Calculated properties

gallium- and tantalum-doped TiO₂ anatase (2 Ga and 2 Ta in place of titanium in 8 formula units), energetically most favorable arrangement found, stress-free cell (C2/m)
functional: PBEsol
remark: not checked against measurements
softest optical mode frequency at Γ (24 atoms per cell, LO-TO splitting not included): 56 cm^-1
ω_max(Γ) (optical modes, 24-atom cell, no LO-TO splitting): 848 cm^-1

bare W(110), reaction [C5H13O2Si]* + Ru(tmm)(CO)3 → [C5H13O2Si]Ru(tmm)(CO)2* + CO (Ru(tmm)(CO)3 = tricarbonyl(trimethylenemethane)ruthenium) at a full inhibitor layer of trimethoxy(propyl)silane (bound by Si(nPr)(OMe)3 → SiC5H13O2* + CH2O* + ½ H2; 2.0 per nm²), 1.48 nm² cell
functional: rev-vdW-DF2//r²SCAN+rVV10
remark: not checked against measurements; the separated products may be too high
energy of the separated products relative to the separated reactants: 1.65 eV

Zr2Si in I4/mcm, Si vacancy
functional: RPBE + transition-state theory with r²SCAN vibrations
remark: the same calculation in r2SCAN missed its lab check on diffusion in compounds
log10(D_defect,c / cm² s⁻¹) at 300 °C: -14.8

OH-terminated amorphous Al₂O₃ (7.2 OH nm⁻²), C atom (in C12H33HfN4; bonded to 2 H, N and C; C-N 1.48 Å, C-C 1.52 Å) of reacted Hf(NEtMe)4 (turned into C12H33HfN4 (with H from the slab, on O)), adsorbate coverage of 0.45 per nm²
functional: HSE06 ΔSCF on r²SCAN+rVV10 geometries
remark: not checked against measurements; one small patch, and a learned potential made the glass; the surface is metastable, as it has a lower form; other products may be lower
C 1s core-level shift with respect to C bound to 2 H, N and C in gaseous TEMAH: 0.47 eV